Q: What does r²SCAN+rVV10 give for a shorted capacitor of tetragonal (P4mm) KNbO3 (001) between NbO2-ended SrNbO3(001) electrodes (17 cation planes thick, ending in KO, cubic perovskite SrNbO3 strained to fit the film, abrupt single-domain model, polarity named as it started, at the interface that the polarization points away from) (remark: not checked against measurements; the film lost most of its polarization as it relaxed)?
A: The number of contacts from film K to electrode Nb, normalized by interface area is 25.4 per nm², the shortest K(film)–Nb(electrode) distance is 3.47 Å, the average contact length d_avg from potassium in the film to niobium in the electrode is 3.47 Å, the number of contacts from film K to electrode Sr, normalized by interface area is 6.3 per nm², the shortest K(film)–Sr(electrode) distance is 4.05 Å and the average contact length d_avg from potassium in the film to strontium in the electrode is 4.05 Å.

Task: estimate the transition-state theory on HSE06-D3(BJ)//r²SCAN+rVV10 result for (cyclopentadienyl)tris(dimethylamido)hafnium adsorbed on a full inhibitor layer of 1,2,4-triazole (bound by triazole + OH* → C2H2N3* + H2O; 3.4 per nm²), less one molecule per cell, on amorphous SiO2 surface bearing 4.1 OH groups per nm² (1.45 nm² supercell, gas pressure 10 Pa) (remark: not checked against measurements; one patch of a glass that a learned potential made; the slab has a lower form; with estimated vibrations).
Answer: log10(θ) at adsorption-desorption equilibrium for the intact molecule, 250 °C, reactions ignored -6.7

Task: estimate the r²SCAN+rVV10 result for a shorted capacitor of polar (Pca21) Hf0.5Zr0.5O2 (001) between Si-ended MoSi2(001) electrodes (8 cation planes thick, ordered alloy, tetragonal MoSi2 strained to fit the film, abrupt single-domain model, polarization counted from cubic fluorite, planes counted from the interface that the polarization points away from) (remark: not checked against measurements).
Answer: cation ⟨q_Bader⟩ in cation layer 7 2.67 e and cation ⟨q_Bader⟩ in cation layer 8 2.40 e

Task: estimate the PW6B95-D3(BJ)//ωB97X-D3(BJ) result for the reaction of TaI5 with HCl to form TaClI4 and HI in the gas phase (remark: the same calculation in ωB97M-V missed its lab check on transition metals' reaction enthalpies).
Answer: enthalpy of reaction at 298 K -10.9 kJ mol⁻¹

Q: What does PBEsol + transition-state theory with r²SCAN vibrations give for Si on Ru's site paired with one Ru vacancy in RuSi [Pm-3m] (remark: the same calculation in r2SCAN missed its lab check on diffusion in compounds; may depend on the cell's size)?
A: The log₁₀ of the defect's own diffusivity (cm²/s, not multiplied by defect concentration) at 300 °C is -23.9.

Task: estimate the B2GP-PLYP-D3(BJ)//ωB97X-D3(BJ) result for gaseous NbMe (name: methylniobium) (remark: the triplet is spin-contaminated, so the true gap may differ much).
Answer: electronic energy of the S = 1 state relative to the S = 2 state 0.43 eV

Q: What does r²SCAN-D4/SMD//B3LYP-D4 with no outer waters give for the aqueous conversion of [Fe(C4H3O6)(H2O)3] (octahedral, sextet, ligand bound by 1 alcohol O and 2 carboxyl O, protonated at alcohol O) to [Fe(C4H4O6)(OH)(H2O)4] (octahedral, sextet, ligand bound by 1 carboxyl O, protonated at alcohol O ×2) (balanced by liquid water; ligand, in any protonation state: L-tartrate) (remark: not checked against measurements)?
A: The standard free energy change ΔG° at 25 °C is 26.1 kJ mol⁻¹.

Task: estimate the HSE06 on r²SCAN geometries result for an O atom (of a hydroxyl; neighbours Zn at 1.97 Å (which has 4 O), In at 2.29 Å (6 O), In at 2.50 Å (6 O); H at 0.987 Å; 0.99 Å from the defect) at interstitial H (charge -1; as a hydroxyl; nearest metals Zn at 2.2 Å, Zn at 2.3 Å, In at 2.5 Å, In at 2.6 Å and In at 2.7 Å) in amorphous InGaZnO4 (cooled at 270 K/ps) (remark: such values missed their lab check; a learned potential made the glass; metals trap two of the electrons, and in HSE06 such forms are almost never as stable as charge +1; includes a lasting rearrangement of the glass).
Answer: ¹⁷O quadrupole coupling constant (C_Q) -5.01 MHz and ηQ 0.62

Q: What does r²SCAN give for an O vacancy plus added NH near the interface between amorphous Al2O3 and the amorphous InGa3Zn2O8 beneath it (at a depth of 0.7 Å in amorphous Al2O3 from interface 1) (remark: one site in one model; a lower structure may be missing; includes a wider rearrangement of the stack; not checked against measurements)?
A: The E_bind (>0 = bound) relative to free NH•, charge +2 before and after is 2.05 eV, the NH binding energy Eb (free-radical reference, EF at the a-InGa3Zn2O8 VBM, positive = bound) is 2.05 eV, the energy required to remove the bound NH as a free radical with the electron chemical potential at mid-gap of amorphous InGa3Zn2O8 is 2.81 eV and the Eb(NH) (free-radical reference, EF = E_CBM of a-InGa3Zn2O8, positive if bound) is 4.51 eV.

Q: What does GGA-PBEsol give for the band of the antisymmetric C-H stretch of CH2 bonded to C and N (2 modes per cell) at the reacting site after the step O-H* + Hf(NEtMe)4 → O-Hf(NEtMe)3* + HNEtMe on dimerized Ge(100)-(2×1) slab with one Ge–OH and one Ge–H bond per dimer (all Ge–OH on the same side of the row) (in-plane cell area of 1.3 nm²) (remark: the product may have lower forms)?
A: The intensity-weighted band centre (harmonic) is 2863 cm⁻¹.

Q: What does HSE give for a substitutional yttrium atom (Y_Si) in silicon (charge 0, spin 1/2, about C1 symmetry, nucleus: Si with 3 Si at 2.32 to 2.35 Å and 1 Y at 2.80 Å, part of the defect and with the most spin) (remark: sensitive to the k-mesh; rough, as it's sensitive to the k-mesh; the isotropic part lacks core polarization)?
A: The Si-29 contact hyperfine constant is -304 MHz and the axial spin-dipolar term b of the ²⁹Si A-tensor (A∥ = a_iso + 2b) is -41.1 MHz.

Q: What does harmonic transition-state theory on rev-vdW-DF2 give for the decomposition of surface-bound CH3C(N)CH2O to surface-bound CH3C(N)CHO and hydrogen adatom on Cu(111) (remark: this method missed its lab check on barriers)?
A: The log₁₀ of the forward rate constant kf (s⁻¹) at 200 °C is 4.2, the log₁₀ of the forward rate constant kf (s⁻¹) at 300 °C is 5.7, the log₁₀ of the forward rate constant kf (s⁻¹) at 400 °C is 6.8 and the base-10 logarithm of the per-site reverse rate constant in s⁻¹ at 300 °C and unit coverages is 6.2.

Task: estimate the r²SCAN+rVV10 result for benzenethiol adsorbed on amorphous HfO2 surface bearing 6.7 OH groups per nm² (A = 1.19 nm² per cell) (remark: not checked against measurements; one patch of a glass that a learned potential made).
Answer: adsorption energy for molecular (undissociated) adsorption, negative if favorable -1.06 eV

Q: What does RPBE give for a fully strained (unrelaxed in-plane) epitaxial Ag layer on Pt(100) (remark: the same calculation in r2SCAN+rVV10 missed its lab check on wetting)?
A: The formation energy per atom of monolayer 1 relative to the unstrained bulk metal (negative = wetting) is -0.45 eV, the formation energy per atom of monolayer 2 relative to the unstrained bulk metal is 0.00 eV, the formation energy per atom of monolayer 3 relative to the unstrained bulk metal is 0.02 eV, the formation energy of the first monolayer per unit area, from the bulk metal and the bare substrate is -0.90 J/m2, the average energy per atom to desorb the whole first monolayer as free atoms is 2.46 eV and the energy of the substrate-capped first monolayer relative to the uncapped overlayer, per film atom is 0.55 eV.

Task: estimate the RPBE result for an isolated Ir adatom on the bare TiC(100) surface (remark: the same calculation in r2SCAN+rVV10 missed its lab check on barriers).
Answer: activation energy for adatom hopping along the easiest direction 0.312 eV

Q: What does RPBE on r²SCAN geometries give for one impact of a neutral 30 eV Ar atom on graphite cut parallel to the (0001) plane (incident along the normal, aimed at a point 0.1 Å from the middle of the widest gap between the top atoms, on a line that passes 1.32 Å from C at the top and 1.36 Å from C at the top, slab at 0 K, at the moment of the greatest force on the projectile) (remark: not checked against measurements; one trajectory, not a mean)?
A: The E_pot relative to the resting slab plus the isolated projectile is 16.77 eV.

Task: estimate the a collision-limit estimate on ωB97M-V//PBE0-D3(BJ) result for the gas-phase reaction As(OMe)3 → As(OMe)2 + OMe (remark: not checked against measurements).
Answer: log10 of the upper-bound first-order rate constant (s⁻¹) in the high-pressure limit at 200 °C -16.1, log10 of the upper-bound first-order rate constant (s⁻¹) in the high-pressure limit at 300 °C -10.0 and log10 of the upper-bound first-order rate constant (s⁻¹) in the high-pressure limit at 400 °C -5.7

Task: estimate the B2GP-PLYP-D3(BJ)//ωB97X-D3(BJ) result for the gas-phase dissociation SnCl3(NHMe) → SnCl3 + NHMe (remark: not checked against measurements).
Answer: BDE at 0 K 2.74 eV

Q: What does optB88-vdW//rev-vdW-DF2 give for the decomposition of surface-bound MoH2 to surface-bound MoH and hydrogen adatom on Mo(111) (remark: this method puts whole depositions too far uphill)?
A: The reaction energy with each species adsorbed separately is 0.12 eV.

Q: What does CCSD(T)//ωB97X-D3(BJ) give for the gas-phase dissociative electron attachment e⁻ + HN3 → N2 + NH⁻ (parent molecule: hydrazoic acid) (remark: not checked against measurements)?
A: The thermodynamic threshold energy at 0 K is 0.23 eV.

Task: estimate the DD-r²SCAN result for the boron–nitrogen complex (B_Ga–N_i) in gallium nitride (ground-state configuration in each charge state) (remark: not checked against measurements).
Answer: defect relaxation volume in charge state -1 at EF = E_VBM -0.9 Å3, relaxation volume ΔV_rel of the -1 charge state, Fermi energy at the conduction band edge -6.9 Å3, dE_f/dε_∥ ((001) biaxial strain, tension positive, charge state -1, EF = E_VBM) -44 meV/%, strain sensitivity of the defect formation energy under [100] uniaxial tensile stress, signed minimum over orientations (q = -1, Fermi level at VBM) -76 meV/% and maximum strain derivative of the defect formation energy over orientations, uniaxial tension along [100], charge state -1, Fermi level at the VBM 108 meV/%

Task: estimate the ωB97M-V/SMD//B3LYP-D4 result for the reaction in which aqueous peracetic acid oxidizes the germanium–hydrogen bond of the Ge(SiH3)3-H cluster model for SiGe (microsolvated by 3 additional waters, 1 mol/L etchant, concerted oxidation) (remark: this method missed its lab check; probably too high, as this functional overestimates saddles with a long O-O bond).
Answer: electronic energy of the transition state relative to the separated reactants (Ge-O forms, H-O forms, Ge-H breaks and O-O breaks) 79.7 kJ/mol

Q: What does r²SCAN on HSE06 geometries give for B on Si's site next to interstitial C in 4H-SiC [P63mc] (4H polytype, charge 0, spin 1/2, on the hexagonal site of Si, about Cs symmetry, nucleus: C with 1 C at 1.52 Å and 3 Si at 1.86 to 1.99 Å, 1.52 Å from the atom with the most spin) (remark: in a test radical the isotropic part was over 25% off the all-electron value)?
A: The carbon-13 contact hyperfine coupling is -19.1 MHz and the dipolar ¹³C hyperfine coupling constant T (A∥ = a_iso + 2T) is 2.53 MHz.

Q: What does r²SCAN+rVV10//rev-vdW-DF2 give for the reaction Rh(MeCp)(chd)* + O* → Rh(chd)* + cyclo[C(CH3)(O)CHCHCHCH]* on Rh(111) (chd: 1,3-cyclohexadiene) (remark: this method puts whole depositions too far uphill; the slab's lower magnetic state isn't used)?
A: The reaction energy with each species adsorbed separately is -1.21 eV.